Computed values

| Crystal | Symmetry | Case | Method | Result | experiment |
|---|---|---|---|---|---|
| Nb3Mn8Zn2Al3 | I4/mmm | - | r2SCAN | enthalpy of formation -0.2 eV per atom | - |
| Rb4Co2F11 | No. 107 | - | r2SCAN+U | enthalpy of formation -2.6 eV per atom | - |
| rocksalt NaF | No. 225 | - | HSE06 | computed band gap E_g 8.5 eV | band gap 11.5 eV (approximate value) |
| LiLuO2 | No. 166 | - | r2SCAN | mean atomic volume 12 Å^3/atom | - |
| Cs2AgCuO2 | Pnnm | - | HSE06 | computed minimum direct band gap 2.37 eV | - |
| Cs9Bi2Mn2Cl7 | No. 139 | - | r2SCAN+rVV10 | mean atomic volume 40 Å^3/atom | - |
| RbBS2 | No. 167 | - | r2SCAN | magnetic moment 0.0 Bohr magnetons per atom | - |
| Sr2Lu4ZnO9 | No. 12 | - | HSE06 | computed minimum direct band gap 5.07 eV | - |
| As | No. 146 | - | r2SCAN+rVV10 | magnetic moment 0.0 Bohr magnetons per atom | - |
| RbSr2Cl5 | No. 140 | - | evGW0 | computed band gap E_g 8.8 eV | - |
| Sr3GaN3 | No. 176 | - | PBE | magnetic moment 0.0 Bohr magnetons per atom | - |
| TlTaCl6 | C2/c | - | rev-vdW-DF2 | mean atomic volume 26 Å^3/atom | - |
| tetragonal KN3 | No. 140 | - | r2SCAN+rVV10 | shear modulus 15 GPa; Young's modulus of elasticity 39 GPa | - |
| YAgSi | No. 189 | - | r2SCAN | bulk elastic modulus 94 GPa | - |
| Pb2Fe5O9 | No. 12 | - | r2SCAN+U | magnetic moment 0.0 Bohr magnetons per atom | - |
| KLiBeF4 | P63 | - | r2SCAN | magnetic moment 0.0 Bohr magnetons per atom | - |
| Be9BO9N | No. 156 | - | r2SCAN | density 3.08 g/cm³; formation energy with respect to competing phases 39 meV/atom; cohesive energy 6.32 eV per atom | - |
| Rb2CuBeCl6 | No. 11 | bands: r2scan, kelvin: 600 | r2SCAN+DMFT on the frontier bands at 600 K, paramagnetic | computed electronic gap of the paramagnetic phase from dynamical mean-field theory applied to the frontier bands 3.9 eV; long-time local moment m_z (frontier-band DMFT, PM phase) 1 μ_B | - |
| MnFeF4 | No. 10 | - | r2SCAN+U | maximum atomic magnetic moment μ_max 4.22 μ_B; magnetization 0.76 T; energetic preference for ferromagnetism over the lowest-lying alternative ordering -10.8 meV per magnetic atom | - |
| LiCa2FeN2 | No. 121 | - | a test of r2SCAN's magnetic order (no splitting calculated) | mean AM spin splitting at the HSE06 level 0.000 eV | - |
| NaPd2H2 | No. 164 | - | r2SCAN | density 7.12 g/cm³; cohesive energy 2.99 eV per atom; Fermi-level density of states 0.199 per eV per atom | - |
| LiCuCr2O6 | No. 146 | - | r2SCAN | enthalpy of formation -1.8 eV per atom | - |
| Na2LaAuO3 | No. 123 | - | r2SCAN+rVV10 | density 6.62 g/cm³; formation energy with respect to competing phases 20 meV/atom; cohesive energy 4.75 eV per atom | - |
| Li2CrH4 | No. 74 | - | r2SCAN | enthalpy of formation -0.3 eV per atom | - |
| B4Se5S | P21/m | - | r2SCAN+rVV10 | computed band gap E_g 2.0 eV | - |
| Sr2Co2O5 | Pmc21 | - | r2SCAN+U | magnetic moment 0.0 Bohr magnetons per atom | - |
| CsCaAs | No. 129 | - | r2SCAN+rVV10 | magnetic moment 0.0 Bohr magnetons per atom | - |
| KAg2NbSe4 | No. 121 | - | r2SCAN+rVV10 | magnetic moment 0.0 Bohr magnetons per atom | - |
| ScMgMn6Ge5 | No. 160 | - | r2SCAN | magnetic moment 0.0 Bohr magnetons per atom | - |
| KCr2F6 | No. 225 | - | r2SCAN | maximum atomic magnetic moment μ_max 2.86 μ_B; magnetization 0.65 T; absolute spin polarisation at the Fermi level 100 %; energetic preference for ferromagnetism over the lowest-lying alternative ordering 13 meV per magnetic atom | - |
| Na2MnCl4 | Pbam | - | PBE | density 2.47 g/cm³; formation energy with respect to competing phases 18 meV/atom; cohesive energy 3.21 eV per atom | density 2.53 g/cm³ (Sr2PbO4 type, single crystal, flotation in toluene) |
| (H2O2)(Cl2)2 | No. 4 | - | r2SCAN+D3 | density 2.06 g/cm³ | - |